Simulation summary

Formula; Symmetry; System; Method; Remark; Result
F-covered CoSi2(111) surface with Si termination (atomic F adlayer); -; supercell area of 1.12 nm²; rev-vdW-DF2; -; "work function at a coverage of 0.9 per nm² 5.37 eV; mean Bader charge per adsorbate at 0.9 per nm² -0.86 e"
W(110) with 3.5 Cl per nm² on its terrace; -; etch step *WOCl2 + *Cl → WOCl3(g) (the W is an adatom, and takes Cl from the terrace), 1.13 nm² cell; RPBE//r2SCAN+rVV10; "not checked against measurements; the open-shell product is less sure"; reaction energy to the separated products 3.50 eV
GaN; -; Fe interstitial, charge +1, spin 3/2, about C3v symmetry, nucleus: Ga with 4 N at 1.94 to 1.95 Å, 3.83 Å from the atom with the most spin, mean of 3 alike; DD-PBE0 on HSE06 geometries; -; "⁶⁹Ga quadrupole coupling constant -3.81 MHz; net spin within the atom's Voronoi cell 0.002 electrons"
electron-induced dipolar dissociation of gaseous PH2Cl into Cl⁻ and PH2⁺; -; -; PBE0-D3(BJ)//ωB97X-D3(BJ); not checked against measurements; thermochemical threshold at 0 K 9.78 eV
gaseous AlH3(AsH3)⁻; -; doublet, in loosely held pieces, anion of: (arsine)trihydridoaluminium; ωB97X-D3(BJ); -; "zero point energy (ZPE) 1.069 eV; minimum harmonic frequency ω_min 15 1/cm; largest harmonic wavenumber 2252 1/cm"
Si(100)-(2×1), with one Cl on each dimer atom; -; reaction HfCl4 → HfCl3* + Cl* (opening one of the surface's Si-Si bonds), 1.18 nm² cell, gas at 10 Pa; transition-state theory on ωB97M-V//r2SCAN+rVV10; "r2SCAN+rVV10 missed its lab check on sticking probabilities; a higher saddle may lie on the way; a lower path may exist; the product can fall back, so it assumes a further step that takes 1 s; the saddle covers only part of the step; with estimated vibrations"; "log10 of the net turnover frequency in s⁻¹ at 150 °C, neglecting competing reactions -32.3; log10 of the net turnover frequency in s⁻¹ at 250 °C, neglecting competing reactions -28.5; log10 of the net turnover frequency in s⁻¹ at 350 °C, neglecting competing reactions -25.9; log10 of the net turnover frequency in s⁻¹ at 450 °C, neglecting competing reactions -24.0"
gas-phase negative ion formation via e⁻ + CHF3 → CF3⁻ + H; -; -; B2GP-PLYP-D3(BJ)//ωB97X-D3(BJ); not checked against measurements; thermochemical threshold at 0 K 2.77 eV
Al7N8Sc; No. 8; Na interstitial, ordered compound, μ_i set to the pure elements; r2SCAN with HSE06 band edges; "a lower state may be missing; not checked against measurements"; "formation energy (E_F = E_g/2) 3.35 eV; q minimizing the formation energy E_f(q) at E_F = E_g/2 above the VBM 1 e"